Calculated properties

When MoMnN in I-4m2 is calculated with DFT (r2SCAN) (remark: doubtful: it includes the strain energy of another functional's geometry), the formation energy is -0.35 eV/atom.

We ran DFT-PBE on GeSi3C3Sn in Pmm2 (+1.5% uniaxial strain along [100]) (remark: doubtful) and found that its strain-induced change in total energy is 2.307 meV per atom.